DFT results

Compound & Space group & Method & Maximum electronic contribution to the Pockels coefficient [pm/V] \\
\hline
Pb2ZrTiO6 & P4mm, #99 & r2SCAN meta-GGA & 1.62 \\
SrV2F12 & P-4m2, #115 & r2SCAN and r2SCAN+rVV10 & 0.36 \\
C2H12N6O8S2Zn & I-42d, #122 & r2SCAN and r2SCAN+rVV10 & 0.66 \\
YScSi4CN6 & P63mc, #186 & r2SCAN meta-GGA & 1.43 \\
Ba3CaTiWO9 & P63mc & r2SCAN meta-GGA & 0.38 \\
SrYSi4N7 & P63mc & r2SCAN meta-GGA & 1.10 \\
CaZn3O4 & Amm2, #38 & r2SCAN meta-GGA & 1.34 \\
PbZrO3 & P4mm, #99 & r2SCAN meta-GGA & 0.94 \\
Sc3TaO7 & C2221, #20 & r2SCAN meta-GGA & 0.04 \\
SrTiO3 & P4mm, #99 & r2SCAN meta-GGA & 1.61 \\
Ba4LaTiNb3O15 & P3m1, #156 & r2SCAN meta-GGA & 0.13 \\
WMoO6 & R3m, #160 & r2SCAN meta-GGA & 6.69 \\
BaYZn3GaO7 & P63mc, #186 & r2SCAN meta-GGA & 0.58 \\
Ba4B11O20F & Cmc21, #36 & r2SCAN meta-GGA & 0.51 \\
CaIn2As2O7 & R32, #155 & r2SCAN meta-GGA & 1.01 \\
TeSe2O6 & R3, #146 & r2SCAN and r2SCAN+rVV10 & 0.70 \\